Simulation summary

[PET-OMAD-S (machine-learned potential)] In4N3As [Amm2, orthorhombic], under biaxial strain of +1% in the (010) plane: volume = 18.5 Å³ per atom
[GGA-PBEsol] CdZn2Te3 [P63mc, hexagonal]: volume = 29.9 Å³ per atom
[GGA-PBEsol] Ga5PAs4 [R3m]: volume = 22.1 Å³ per atom
[SevenNet-0 (machine-learned potential)] CoPdNi2 [I4/mmm, tetragonal]: volume = 12.1 Å³ per atom